[r²SCAN+rVV10] a 6-atom Mo cluster on bare CoSi2(111), ending in a Si-Co-Si trilayer, lowest form found, unreacted with the surface (remark: this method missed its lab check; a much lower form may have been missed; a larger cell may hold a lower, longer shape; rests on an intact structure that is metastable against reacting with the surface; the flat form isn't level): fragmentation energy into adsorbed clusters of 3 and 3 atoms = 2.27 eV
[CCSD(T)//ωB97X-D3(BJ)] removal of one oxygen atom from an isolated AsOBr molecule to leave AsBr (remark: not checked against measurements): bond cleavage energy at 0 K = 5.16 eV
[RPBE] fcc Cu Σ3(112)[11̄0] symmetrical tilt grain boundary with In solute, solute coverage of one atom per 0.63 nm² (remark: only its sign in r2SCAN was checked against measurements): ΔW_sep per solute atom (Rice-Wang), solute at the most stable site of either fracture surface, negative for embrittlement = -0.74 eV
[r²SCAN+rVV10] Pca2₁ HfO₂, (011)-oriented film under -2% epitaxial (biaxial) strain, coherent polarization switching through the tetragonal phase: mean distance moved by the anions relative to the cations = 0.594 Å, effective charge per anion over the polarization reversal path = -1.97 e
[r²SCAN on HSE06 geometries] diamond cubic Si [Fd-3m], interstitial Ge, charge +1, spin 1/2, about C3v symmetry, nucleus: Ge with 7 Si at 2.46 to 2.71 Å, part of the defect and with the most spin (remark: this charge is never the stable one; probably depends on the cell's size): local spin population from Voronoi analysis = 0.168 electrons
[ωB97X-D3(BJ)] gaseous MoCl4(PMe3), name: tetrachloro(trimethylphosphine)molybdenum: q_Hirshfeld(Mo) = 0.52 e, minimum Hirshfeld charge on a single Cl atom = -0.28 e, maximum Hirshfeld atomic charge q_max(Cl) = -0.17 e, Hirshfeld charge on the trimethylphosphine ligand = 0.28 e, Hirshfeld spin population ρ_spin(Mo) = 1.56, lowest Hirshfeld spin population among the chlorine atoms = 0.09
[PBE0-D3(BJ)/SMD//B3LYP-D4] aqueous cleavage of the Si-O bond of Si(OH)2-O in the ring Si(OH)2O(SiH2O) (a cluster model of strained SiO2) by F⁻, 3 extra explicit H2O, [etchant] = 1 M, associative pathway (remark: this method missed its lab check): reactant-complex free energy at 25 °C, referenced to the free reactants = 2.7 kJ/mol, ΔG of TS1 for Si-F bond formation at 25 °C with respect to the separate reactants = 25.9 kJ/mol, ΔG of the adduct intermediate with respect to the separate reactants at 25 °C = -27.1 kJ/mol, G_rel(TS2) at 25 °C (Si–O bond rupture, isolated reactants = 0) = -26.0 kJ/mol, relative Gibbs energy of the post-reaction complex (25 °C, separated reactants as zero) = -76.2 kJ/mol
[DD-RSH-CAM] B-tantala, substitutional vanadium on the Ta site: nearest-neighbour V–O distance, charge state +2 = 1.59 Å, off-center distance of the V dopant, charge state +2 = 0.26 Å, nearest-neighbour V–O distance, charge state 0 = 1.60 Å, off-center distance of the V dopant, charge state 0 = 0.05 Å, nearest-neighbour V–O distance, charge state -1 = 1.65 Å, off-center distance of the V dopant, charge state -1 = 0.10 Å
[ωB97X-D3(BJ)] gaseous W(CF3)Cl5⁻, doublet, anion of: pentachloro(trifluoromethyl)tungsten: lowest Hirshfeld spin population among the chlorine atoms = -0.01, maximum Hirshfeld Nα − Nβ on one Cl atom = 0.08
[B3LYP-D4/C-PCM with no outer waters] [Ru(P₂O₇)(H₂O)₄]⁻ in aqueous solution, octahedral, doublet, ligand bound by 2 phosphoryl O; ligand, in any protonation state: pyrophosphate: shortest bond length from Ru to the ligand's phosphoryl O = 1.984 Å, longest bond length from Ru to the ligand's phosphoryl O = 2.006 Å, distance from Ru to the nearest coordinated water oxygen = 2.092 Å, longest Ru–O(aqua) distance = 2.106 Å
[r2SCAN meta-GGA] cubic zirconium nitride (remark: not checked against measurements): combined area of the spin-up and spin-down Fermi surfaces = 45.7 Å⁻², mean Fermi velocity vF = 10.8 ×10⁵ m/s, g(EF), electronic density of states per atom at the Fermi level = 0.324 states/(eV atom)
[r²SCAN+rVV10] free-standing rutile (P42/mnm) TiO₂(100) slab with 6 cation layers, 2×2 slab, coverage of 1 NH₃ per 54 Å² on each face (remark: not checked against measurements): distance between cation planes 1 and 2, counting inward from the surface (average of top and bottom faces) = 2.249 Å, distance between cation planes 2 and 3, counting inward from the surface (average of top and bottom faces) = 2.336 Å, distance between cation planes 3 and 4, counting inward from the surface (average of top and bottom faces) = 2.271 Å
[r²SCAN+rVV10] Sr_Hf–V_O pair at the 180° (010) DW in polar o-phase HfO₂ (Pca2_1), Pbca-type DW (tetragonal-mode reversal, no polar-layer shift), charge state 0, complex at (0, 0, 0) and (0.25, -0.25, -0.25) of the nonpolar parent, 3-coordinate O site, 53 Å² of DW per complex (remark: the defect changes its form as the wall passes): d_min(Sr) at the lowest-energy domain-wall site = 2.38 Å, Bader charge of Sr at its most stable site at the domain wall = 1.59 e
[RPBE ΔSCF on r²SCAN+rVV10 geometries] O-covered Mo(110) (0.50 ML, threefold sites, 2×1), F atom (bonded to 3 Mo of the surface) of the adsorbed product of the step WF6 → WF5* + F*, coverage = 0.89/nm2 (remark: its lab check passed, but had no case like this; the product may have lower forms): F 1s BE (vs. EF, one-point calibration to experiment) = 684.33 eV
[transition-state theory on HSE06-D3(BJ)//r²SCAN+rVV10] α-cristobalite SiO₂(101) surface with a single-silanol density of 4.9 nm⁻², reaction O-Si(SiCl3)Cl2* + H2O → O-Si(SiCl3)Cl(OH)* + HCl (co-reactant's ligand exchange; following O-H* + Si2Cl6 → O-Si(SiCl3)Cl2* + HCl; the grafted Si is bonded to one O of the surface; SiCl3 = trichlorosilyl), 1.63 nm² surface cell (remark: r2SCAN+rVV10 missed its lab check on barriers): base-10 logarithm of the per-site rate (s⁻¹, per free site) of barrier crossing from the gas at 1 Torr and 100 °C = 1.5, base-10 logarithm of the per-site rate (s⁻¹, per free site) of barrier crossing from the gas at 1 Torr and 200 °C = 1.6, base-10 logarithm of the per-site rate (s⁻¹, per free site) of barrier crossing from the gas at 1 Torr and 300 °C = 1.7, base-10 logarithm of the per-site rate (s⁻¹, per free site) of barrier crossing from the gas at 1 Torr and 400 °C = 1.8, lg(k/s⁻¹), adsorbed state → TS, at 100 °C = 4.8, lg(k/s⁻¹), adsorbed state → TS, at 200 °C = 6.4
[HSE06 on r²SCAN+rVV10 geometries] Al,Si-codoped polar orthorhombic (Pca2_1) HfO₂ with Al on 6.25% and Si on 3.12% of the cation sites and compensating vacancies on 1.56% of the O sites, zero stress, single Hf₂₉Al₂SiO₆₃ SQS, homogeneous polarization switching via the tetragonal phase (remark: not checked against measurements; the tetragonal structure is distorted): polarization switching barrier = 62.0 meV per formula unit